Simulation summary

BaCu5La4O12 (P4/m) | r2SCAN+U | La quadrupolar coupling constant CQ (absolute value): 71.3 MHz | highest ν_NQR(La): 14.5 MHz